First-principles data

Formula, System, Theory, Remark, Migration barrier of the P interstitial or interstitialcy (along [-101]) [eV], Migration barrier of the P interstitial or interstitialcy (along [1-21]) [eV]
in-plane P diffusion along the coincidence interface between Cu(111) and Si-terminated 3C-SiC(111), "coincidence-site match of 13:9 surface cells, θ = 13.9°, SiC strain -1.4%, -1.4%", PBEsol, the same calculation in r2SCAN missed its lab check; an idealized interface; may depend on the cell's width, 0.80, 0.80